{"formula": "CuBiO2", "sg": "P21/m", "case": "-1.5% biaxial strain in the (001) plane", "xc": "PET-OMAD-S (machine-learned potential)", "volume per atom [A^3/atom]": 15.8}
{"formula": "In5AlB2N8", "sg": "P3m1, trigonal", "case": "at 3 GPa", "xc": "DFT (r2SCAN)", "volume per atom [A^3/atom]": 12.4}
{"formula": "Ru4O5", "sg": "Cmcm, orthorhombic", "xc": "HSE12s", "volume per atom [A^3/atom]": 10.4}
{"formula": "Hf2Mn3Ir", "sg": "R-3m", "case": "spins parallel", "xc": "DFT-LDA", "remark": "doubtful", "volume per atom [A^3/atom]": 13.8}